Computed values

VRh₃ in Pm3̄m was studied in vdW-DF-C09, where its density of states within about 0.2 eV of the Fermi energy equals 0.592 states/eV per atom and its avg. Fermi velocity v_F equals 4.854 10⁵ m/s. Within DFT-r2SCAN, Ge₇Sn in Cm is found to have a density of states within about 0.2 eV of the Fermi energy of 0.011 states/eV per atom. PdAuIn₂ in P3̄m1 (-1.5% isotropic strain within the (0001) plane) was studied in DFT-r2SCAN, where its density of states within about 0.2 eV of the Fermi energy equals 0.439 states/eV per atom, its avg. Fermi velocity v_F equals 8.927 10⁵ m/s, its ΔE vs. the undeformed cell equals 4.248 meV atom⁻¹ and its mean in-plane stress (negative in compression) equals -1.981 GPa. Within DFT-HSE06, Nb₃W₂Mo in P2/m is found to have a density of states within about 0.2 eV of the Fermi energy of 0.591 states/eV per atom.